Computed values

r2SCAN+rVV10 shifted to the HSE06 gap predicts that Mg(NO₃)₂ (magnesium dinitrate) (P3̄m1) has a long-wavelength index of refraction of 1.60, a high-frequency dielectric constant ε_∞ of 2.56, an index of refraction at 589 nm of 1.62, a double refraction at long wavelengths of 0.343, a Δn at 589 nm of 0.369 and an Abbe's number of 36.
r2SCAN+rVV10 gives Pu2I2Cl3 (C2/m) a nearest-neighbour bond length d(Pu–Cl) of 2.88 Å and a nearest-neighbour bond length d(Pu–I) of 3.31 Å.